When CaScSeS in R3m (on the lattice of CaYSeS) is calculated with MS2, the electronic density of states near the Fermi level (within about 0.2 eV) is 0.504 states/eV per atom and the Fermi velocity averaged over the Fermi surface is 4.268 10⁵ m/s.

We ran GGA-PBEsol on Fe3Ni in P2/m and found that its electronic density of states near the Fermi level (within about 0.2 eV) is 1.022 states/eV per atom, its Fermi velocity averaged over the Fermi surface is 2.681 10⁵ m/s, its spin polarisation in the vicinity of the Fermi level is -36.29 % and its maximum spin magnetic moment on a single atom is 2.470 μB.

When ordered Ge0.75Si0.25C in Pm is calculated with r²SCAN, the electronic density of states near the Fermi level (within about 0.2 eV) is 0.201 states/eV per atom.

When Ge2In2TiV3 in P3m1 is calculated with r2SCAN+D3(BJ), the electronic density of states near the Fermi level (within about 0.2 eV) is 0.841 states/eV per atom.